First-principles data

## the gas-phase dissociation benzotriazole → C6H4N3 (SMILES c1ccc2c(c1)[N]N=N2) + H
CCSD(T)//ωB97X-D3(BJ) results
remark: not checked against measurements
bond dissociation energy at 0 K: 4.42 eV

## SiC in P63mc, 4H polytype, in uniaxial strain normal to (0001), lateral lattice held
r²SCAN results
remark: on a k-mesh that may miss the band edges
calculated band gap (at 15% tensile strain): 2.02 eV
calculated band gap (at 16.5% tensile strain): 2.07 eV
calculated band gap (at 18% tensile strain): 2.15 eV

## the aqueous cleavage of the Si-O bond of Si(OH)F2-OSiH3 (a cluster model of SiO2) by acetic acid, 3 further explicit waters, etchant at 1 mol/L, associative path
PBE0-D3(BJ)/SMD//B3LYP-D4 results
remark: this method missed its lab check
Gibbs energy of the reactant complex relative to the separated reactants (25 °C): 12.3 kJ/mol
Gibbs energy of the intermediate relative to the separated reactants (adduct, 25 °C): 41.3 kJ/mol
Gibbs energy of the second transition state relative to the separated reactants (Si-O breaks and 2 H transfers, 25 °C): 78.1 kJ/mol
Gibbs energy of the product complex relative to the separated reactants (25 °C): 49.5 kJ/mol

## theta-Al2O3, vacancy-assisted diffusion of substitutional nitrogen on oxygen sites, path: the lowest for long-range travel along one line, charge +1
r²SCAN results
remark: a rival form or path lies close; not checked against measurements
lowest principal value of the saddle's elastic dipole less the ground state's orientation average (positive if it expands the crystal): -22.4 eV
middle principal value of the saddle's elastic dipole less the ground state's orientation average (positive if it expands the crystal): 8.6 eV
highest principal value of the saddle's elastic dipole less the ground state's orientation average (positive if it expands the crystal): 12.3 eV